Simulation summary

* R-3m KLaTe2(10-14) deposited on P42/mnm SnO2(100): r²SCAN+rVV10 with HSE06 band edges valence offset (film less substrate) 3.08 eV, conduction offset (film less substrate) 2.18 eV
* Cmcm TlI(111) deposited on Fm-3m CdO(100): r²SCAN+rVV10 with HSE06 band edges valence offset (film less substrate) 0.630 eV, conduction offset (film less substrate) 2.00 eV
* C2/c Ba2ZnO3(001) deposited on F-43m InP(100), fit 2: r²SCAN+rVV10 with HSE06 band edges valence offset (film less substrate) -2.14 eV, conduction offset (film less substrate) 0.948 eV
* F-43m InP(110) deposited on Fm-3m Ba2MgWO6(110): r²SCAN+rVV10 with HSE06 band edges valence offset (film less substrate) 2.59 eV, conduction offset (film less substrate) -0.319 eV